Computed values

crystal	symmetry	system	method	remark	result
hexagonal gallium mononitride	-	complex formed by a substitutional Cd impurity at the Ga site and a substitutional Ge impurity at the Ga site, charge 0, atom: Cd with 4 N at 2.17 to 2.22 Å, part of the defect	PBEsol ΔSCF on r2SCAN geometries	such values missed their lab check, which had only other elements	Cd 3d core-level shift with respect to Cd_Ga in the -1 charge state 0.46 eV
zinc-blende CdTe	F-43m	Hg on Cd's site, charge 0, atom: Cd with 4 Te at 2.84 Å, 4.6 Å from the defect	PBEsol ΔSCF on r2SCAN geometries	such values missed their lab check, which had only other elements	binding-energy shift of the Cd 3d photoemission peak from its position in the defect-free material -0.01 eV